DFT results

CsRbGeBr3Cl (space group I4mm) by PET-MAD-S 1.6 (machine-learned potential) (remark: doubtful: the cell and its end members may not have kept one structure) => energy of mixing ΔE_mix (reference states: CsRbGeBr4 and CsRbGeCl4, both in space group I4mm) 13.89 meV per atom
tetragonal CsRbGeBr2Cl2 (space group #107) by DFT-LDA (remark: doubtful: the cell and its end members may not have kept one structure) => energy of mixing ΔE_mix (reference states: CsRbGeBr4 and CsRbGeCl4, both in space group I4mm) 29.85 meV per atom